1. InGaZnO$_4$ (amorphous), O atom (bonded to 2 In and 1 Ga; 2.96 Å from the defect) at interstitial H (charge -1; as a hydroxyl; nearest metals Ga at 2.4 Å, Ga at 2.5 Å, Ga at 2.7 Å, In at 2.8 Å and Ga at 2.9 Å): r²SCAN (remark: such values missed their lab check; a learned potential made the glass; it may ionize in a larger cell; metals trap two of the electrons, and in HSE06 such forms are almost never as stable as charge +1) quadrupole coupling C_Q of ¹⁷O 5.40 MHz, field-gradient asymmetry η 0.14